- argutite (germanium dioxide), cadmium-on-germanium substitution, overall spin moment 2 μB when the defect charge is 0, 1 μB when it is -1: HSE06 (remark: such barriers missed their lab check, and real ones can be far lower) Marcus capture barrier (electron capture at charge 0) 1.96 eV, Marcus capture barrier (hole capture at charge -1) 0.00 eV
- beta-silicon nitride, complex formed by a phosphorus-on-silicon substitution and a phosphorus-on-silicon substitution, overall spin moment 0 μB when the defect charge is +2, 1 μB when it is +1: DD-r2SCAN (remark: one charge is never the lowest (negative U); the pair isn't bound at some charges; other motions may carry the capture; the carrier moves to other atoms on the way, and a lower barrier may exist; such barriers missed their lab check, and real ones can be far lower) Marcus capture barrier (electron capture at charge +2) 0.19 eV
- diamond cubic silicon (Fd-3m), complex formed by selenium at a substitutional site and the nickel interstitial, overall spin moment 0 μB when the defect charge is +2, 1 μB when it is +1: DD-r2SCAN (remark: such barriers missed their lab check, and real ones can be far lower) Marcus capture barrier (electron capture at charge +2) 2.27 eV, classical capture barrier from the configuration-coordinate curves (hole capture at charge +1) 2.30 eV, Marcus capture barrier (hole capture at charge +1) 0.50 eV
- monoclinic HfO2 (P21/c), interstitial Ni, net spin 0 μB at charge +2 and 1 μB at charge +1: r²SCAN (remark: such barriers missed their lab check, and real ones can be far lower) Marcus capture barrier (electron capture at charge +2) 0.37 eV
- rutile TiO2 (P42/mnm), Co on Ti's site, net spin 4 μB at charge -1 and 3 μB at charge -2: r²SCAN (remark: the spin is unsure; a lower electronic state was found; depends on the cell's size; the host also self-traps holes; such barriers missed their lab check, and real ones can be far lower) Marcus capture barrier (hole capture at charge -2) 0.03 eV